Calculated properties

Calculations on an extra hydrogen atom in an interstitial position near the (001) Si/SiO2 boundary (atomistic model 3) (5.6 Å inside a-SiO2 from interface 1, coordinated by 1 O (q = +1) or 1 Si (q = -1)) with TASK (remark: one site in one model; its depth differs with its charge; the same calculation in HSE06 missed its lab check) yield a +1/-1 CTL with respect to the VBM of Si of 0.50 eV.